{"formula": "the reaction W(CH3)3* → W(CH3)2* + CH3* on W(110)", "xc": "r2SCAN+rVV10//rev-vdW-DF2", "remark": "the same calculation in rev-vdW-DF2 missed its lab check", "activation barrier from the adsorbed reactant [eV]": 0.20}
{"formula": "methylated amorphous SiO2 (a model of SiOCH), with 2.8 Si-CH3 and 1.4 OH per nm²", "case": "reaction O-H* + Ta(NtBu)(NMe2)3 → O-Ta(NHtBu)(NMe2)3* (Ta(NtBu)(NMe2)3 = (tert-butylimido)tris(dimethylamido)tantalum), 1.45 nm² cell, gas at 10 Pa", "xc": "transition-state theory on r2SCAN+rVV10", "remark": "this method missed its lab check on sticking probabilities; one patch of a glass that a learned potential made; the product can fall back, so it assumes a further step that takes 1 s; the slab may have a lower form; with estimated vibrations", "log10 of the net rate per site in s⁻¹, ignoring competing reactions (150 °C)": 3.1, "log10 of the net rate per site in s⁻¹, ignoring competing reactions (250 °C)": 0.2, "log10 of the net rate per site in s⁻¹, ignoring competing reactions (350 °C)": -2.7, "log10 of the net rate per site in s⁻¹, ignoring competing reactions (450 °C)": -4.8}
{"formula": "one W atom on free-standing monolayer 1H-MoSe2 with one Se vacancy in the upper face", "xc": "rev-vdW-DF2 on r2SCAN+rVV10 geometries", "remark": "the same calculation in r2SCAN+rVV10 missed its lab check; a lower state that displaces an atom of the sheet isn't counted", "binding energy (at its deepest site, against the free atom, positive if bound) [eV]": 5.51, "energy relative to an adatom on the pristine sheet (at its deepest site) [eV]": -3.77}
{"formula": "bare Ru(0001)", "case": "(dimethylamino)dimethyl(3,3,3-trifluoropropyl)silane adsorbed, 1.01 nm² cell, gas at 10 Pa", "xc": "transition-state theory on rev-vdW-DF2//r2SCAN+rVV10", "remark": "this method missed its lab check on desorption", "log10 of the equilibrium fractional coverage by the intact molecule, ignoring reactions (250 °C)": -4.1}